compound  space group  theory  remark  result
cesium tellurite  P-3  HSE06  -  calculated smallest direct band-gap energy Eg,dir 4.85 eV
Pr2MgReO6  P21/c  r2SCAN  4f levels left out  calculated VBM–CBM gap 1.8 eV